Computed values

DFT (PBEsol) gives Sr2NbRuO6 (space group P4/mbm, #127) an electronic density of states near the Fermi level (within about 0.4 eV) of 0.283 states/eV per atom, a spin polarization near EF of -36.85 %, a largest atomic spin magnetic moment of 0.851 Bohr magnetons and an E − E(I4/m ordering) of 30.70 meV atom⁻¹.